Computed values

the (11-20) LiMg7 surface (P-6m2) (4.8-Å-thick slab) was studied in MACE-MPA-0 (machine-learned potential), where its surface energy equals 0.70 J/m². the (100) TiGeSb surface (P4/nmm) (9.2-Å-thick slab) was studied in GGA-PBE (remark: doubtful: it includes the strain energy of another functional's geometry), where its surface energy equals 1.20 J/m². The (11-20) surface of TiCrC2 (R-3m) (8.8 Å film) was studied in DFT-LDA (remark: doubtful: it includes the strain energy of another functional's geometry), where its surface energy equals 3.30 J/m². The (100) surface of PtNi5 (Cmmm) (7.2 Å film) was studied in MEAM (force field), where its surface energy equals 1.93 J/m². Within DFT-LDA, the (11-20) AuCuSn2 surface (P-3m1) (8.5-Å-thick slab) (remark: doubtful: it includes the strain energy of another functional's geometry) is found to have a surface energy of 0.99 J/m². Within PET-OMAD-S (machine-learned potential), the (11-20) ordered Mg0.5Cd0.5S surface (P3m1) (4.0-Å-thick slab) is found to have a surface energy of 0.43 J/m². Within MEAM (force field), the (001) face-centered cubic iridium surface (17.3-Å-thick slab) is found to have a surface energy of 2.91 J/m². A (10-10) slab of gold monosulfide (AuS) (P63mc) (13.2-Å-thick slab) was studied in GGA-PBEsol, where its surface energy equals 0.20 J/m². Within PBE+D3(BJ), the (110) rock-salt calcium monotelluride surface (8.9-Å-thick slab) (remark: doubtful: it includes the strain energy of another functional's geometry) is found to have a surface energy of 0.85 J/m². the (001) rock-salt lead monotelluride surface (12.9-Å-thick slab) was studied in WC (remark: doubtful: it includes the strain energy of another functional's geometry), where its surface energy equals 0.24 J/m². Within DFT-LDA, the (11-20) ordered Sn2.5Ge0.5C2 surface (R3m) (3.7-Å-thick slab) (remark: doubtful: it includes the strain energy of another functional's geometry) is found to have a surface energy of 0.98 J/m². Within PBE+D3(BJ), the (100) surface of Na2Au3 (Immm) (7.1 Å film) (remark: doubtful: it includes the strain energy of another functional's geometry) is found to have a surface energy of 0.92 J/m². the (100) Th2S3-type dititanium trioxide surface (7.8-Å-thick slab) was studied in LAK (remark: doubtful: it includes the strain energy of another functional's geometry), where its surface energy equals 1.04 J/m². Within DFT-LDA, the (110) surface of CrTiCN (P4/mmm) (4.2 Å film) (remark: doubtful) is found to have a surface energy of 1.44 J/m². Within PET-OMat-S (machine-learned potential), the (100) FeB-type hafnium monosilicide surface (10.3-Å-thick slab) is found to have a surface energy of 2.30 J/m². Within PW91, the (110) HfZrNbN3 surface (I4mm) (8.9-Å-thick slab) (remark: doubtful: it includes the strain energy of another functional's geometry) is found to have a surface energy of 1.29 J/m². The (110) surface of LaB6 (Pm-3m) (11.7 Å film) was studied in AM05 (remark: doubtful: it includes the strain energy of another functional's geometry), where its surface energy equals 3.14 J/m². the (11-20) CoPdNi surface (P3m1) (5.2-Å-thick slab) was studied in PET-OMat-S (machine-learned potential), where its surface energy equals 1.87 J/m². Within PBE+rVV10L, the (11-20) wurtzite indium mononitride surface (P63mc) (7.1-Å-thick slab) (remark: doubtful: it includes the strain energy of another functional's geometry) is found to have a surface energy of 1.50 J/m². Within revPBE, the (11-20) ordered Hg0.5Zn0.5Te surface (R3m) (4.5-Å-thick slab) (remark: doubtful: it includes the strain energy of another functional's geometry) is found to have a surface energy of 0.03 J/m². Within r²SCAN, the (110) ordered KBr0.5I0.5 surface (P4/mmm) (14.8-Å-thick slab) (remark: doubtful: it includes the strain energy of another functional's geometry) is found to have a surface energy of 0.16 J/m². Within GGA-PBE, the (111) CoCu3 surface (Pm-3m) (6.1-Å-thick slab) (remark: doubtful: it includes the strain energy of another functional's geometry) is found to have a surface energy of 1.45 J/m². the (11-20) BeZrB surface (P-6m2) (5.1-Å-thick slab) was studied in DFT-LDA (remark: doubtful: it includes the strain energy of another functional's geometry), where its surface energy equals 3.29 J/m². Within RPBE, a (001) slab of zirconium disilicide (ZrSi2) (Fddd) (4.5-Å-thick slab) (remark: doubtful: it includes the strain energy of another functional's geometry) is found to have a surface energy of 1.47 J/m². Within EAM (force field), the (11-20) CoAl3 surface (R-3m) (5.6-Å-thick slab) is found to have a surface energy of 1.88 J/m². A (001) slab of magnesium monoxide (MgO) (Fm-3m) (12.8-Å-thick slab) was studied in PET-OMAD-S (machine-learned potential), where its surface energy equals 0.96 J/m². When it is measured, the surface energy is 1.2 J/m² ((001) face, extrapolated to 0 K). Within MACE-MPA-0 (machine-learned potential), a (110) slab of manganese(II) pyrovanadate (Mn2V2O7) (C2/m) (15.0-Å-thick slab) is found to have a surface energy of 0.47 J/m². Within PBE+U, the (10-10) B4 zinc monoxide surface (8.4-Å-thick slab) (remark: doubtful: it includes the strain energy of another functional's geometry) is found to have a surface energy of 0.93 J/m². Within DFT-LDA, a (001) slab of indium monobismuthide (InBi) (P4/nmm) (19.6-Å-thick slab) (remark: doubtful: it includes the strain energy of another functional's geometry) is found to have a surface energy of 0.36 J/m². The (100) surface of Hf5ZrN6 (C2/m) (14.5 Å film) was studied in GGA-PBEsol (remark: doubtful: it includes the strain energy of another functional's geometry), where its surface energy equals 3.18 J/m². the (010) ordered HgSe0.5Te0.5 surface (Pmc21) (7.7-Å-thick slab) was studied in r2SCAN+D3(BJ) (remark: doubtful: it includes the strain energy of another functional's geometry), where its surface energy equals 0.22 J/m². the (001) rock-salt indium monophosphide surface (Fm-3m) (16.4-Å-thick slab) was studied in PET-OMat-S (machine-learned potential), where its surface energy equals 0.30 J/m². In experiments on InP (F-43m), the surface energy is 0.86 J/m² ((110) face, fracture surface energy).